AgTeF6 in Fm-3m by r²SCAN+rVV10 => D(E) averaged from about 0.2 eV below to about 0.2 eV above EF 0.173 states/eV per atom
MgZn5Se2Te4 in P3m1 by DFT (r2SCAN) => lowest zone-center optical phonon frequency (negative if imaginary) 25.20 cm-1, mean phonon thermal conductivity κph at a temperature of 300 K 9.209 W m-1 K-1, in-plane (⊥ c) lattice thermal conductivity at 300 K 10.39 W m-1 K-1, average lattice thermal conductivity of the isotopically pure crystal at 300 K 9.586 W m-1 K-1
In3Ga3P5Bi in Cm by r²SCAN+SOC (remark: doubtful: it includes the strain energy of another functional's geometry) => E_f -0.3 eV/atom
Sc2Se3 in P21/m by PET-OMat-S (machine-learned potential) => Voigt–Reuss–Hill shear modulus 21.82 GPa, Young's modulus E in the Hill approximation 55.28 GPa, Poisson's ratio (Voigt–Reuss–Hill average) 0.267, longitudinal acoustic velocity (polycrystalline average) 3.982 km/s, transverse wave speed cT in a polycrystalline solid 2.247 km/s, θD from elastic constants 254.1 K
MoVCu2Ge4 in P4mm by DFT (r2SCAN) => 300 K lattice-scattering resistivity along c 110.2 μΩ·cm, electron-phonon interaction constant lambda 0.450, electron mean free path at 300 K 3.754 nm
Tl2GeCl5Br in I4mm by hybrid DFT (HSE06) => calculated band gap 2.9 eV
KRbF4 in Cmmm by hybrid DFT (HSE06) (remark: doubtful: the cell and its end members may not have kept one structure) => RbF2–KF2 mixing energy (I4/mmm endmembers as reference) 6.580 meV atom⁻¹
Mg3La3Zn2Al in P-62m by HSEsol => bulk elastic modulus 48 GPa
Pb6Se3TeS2 in C2/m by DFT (r2SCAN) => hole eff. mass (directional harmonic avg.) 0.141 m₀
Sn6SiC in P3m1, biaxially strained by +1.5% in the (0001) plane, cell otherwise fixed by DFT (r2SCAN) => calculated band gap 0.0 eV
Sc2InSbTe6 in Cm by r²SCAN+D3(BJ) => mean atomic volume 31 Å3/atom
TiNi5 in Cmmm by hybrid DFT (HSE06) => mean atomic volume 11 Å3/atom
CaMgBiCl in R-3m by PET-MAD-S 1.6+D3(BJ) (machine-learned potential) => Voigt–Reuss–Hill shear modulus 21.07 GPa, Young's modulus E in the Hill approximation 53.97 GPa, C11 64.14 GPa, C12 30.76 GPa, C13 28.23 GPa, C33 66.40 GPa
MnAu7 in I4/mmm, on the lattice of MnPt7 by DFT-PBEsol => average distance from each atom to its closest neighbor 2.755 Å, mean distance d_avg of the 12 nearest atoms from the Au site 2.758 Å
Ti2AgAl3 in Cmmm, biaxially strained by +1.5% in the (010) plane by DFT (r2SCAN) => D(E) averaged from about 0.2 eV below to about 0.2 eV above EF 0.470 states/eV per atom, strain energy 4.582 meV atom⁻¹, average in-plane stress (σxx + σyy)/2 (tensile > 0) 2.944 GPa
InAl2B2As5 in R3m by MACE-MPA-0 (machine-learned potential) => lowest zone-center optical phonon frequency (negative if imaginary) 35.42 cm-1
PbZrO3 in P2_1/m, at 12 GPa by hybrid DFT (HSE06) => calculated band gap 3.7 eV
Zr4S7Te in R3m by DFT-PBEsol (remark: doubtful: the gap is so narrow that the bands may be crossed or inverted) => calculated direct gap Eg,dir 0.080 eV
SnGe13 in I-4m2 by DFT (r2SCAN) => E_f 0.0 eV/atom
Zr2PdPt3Al2 in P3m1, same cell size and shape as Zr2PdNi3Al2 by HISS => calculated band gap 0.0 eV
TaRuNiCu in Pmmm by LDA (VWN) (remark: doubtful) => Fermi velocity averaged over the Fermi surface 3.572 10⁵ m/s
ZrTiPt in Imma by DFT-PBEsol => D(E) averaged from about 0.2 eV below to about 0.2 eV above EF 0.959 states/eV per atom, Voigt–Reuss–Hill shear modulus 78.51 GPa, Young's modulus E in the Hill approximation 205.1 GPa, free-carrier plasma energy averaged over all directions 3.191 eV, product of resistivity and electron mean free path, averaged over directions 13.62 10⁻¹⁶ Ω m², Poisson's ratio (Voigt–Reuss–Hill average) 0.306
Zn2ZrTiO6 in R3 by DFT (r2SCAN) => calculated band gap 3.5 eV
V2Cu3Pd3 in C222 by MACE-MPA-0 (machine-learned potential) (remark: not the ground state) => E_f -0.1 eV/atom